{"compound": "ordered HfS₁.₄Se₀.₆", "space_group": "No. 156", "method": "r2SCAN+D3(BJ)", "mean electron mass [m_e]": 0.55}
{"compound": "hexagonal WS₂", "system": "(0001) in-plane biaxial strain of +3%", "method": "GFN1-xTB (tight binding)", "mean electron mass [m_e]": 0.53}
{"compound": "HfZr3O8", "space_group": "Pm", "system": "+2.4% biaxial strain in the (001) plane, other dimensions held", "method": "DFT-PBE", "remark": "doubtful", "mean electron mass [m_e]": 1.57}
{"compound": "GeSi₂O₆", "space_group": "No. 5", "method": "DFT-PBE", "mean electron mass [m_e]": 0.54}